First-principles data

crystal, symmetry, system, functional, remark, DOS near E_F (about ±0.4 eV) [states/eV per atom]
LaZrPd6, P4/mmm, "neutral Pd vacancy (next to 4 La and 8 Pd), 32-atom cell", hybrid DFT (HSE06), -, 0.162
La2Zn4Ga3Sn, P-4m2, "neutral B interstitial, 30-atom cell", DFT (PBEsol), -, 0.344
monoclinic AgAlMo₈Nb₄Ti₂, "C2/m, monoclinic", -, DFT (r2SCAN), "doubtful: the average over energy may be far from the value at the Fermi level itself, and can even change the other way", 0.944
Zr2In3, P4/m, -, hybrid DFT (HSE06), -, 0.395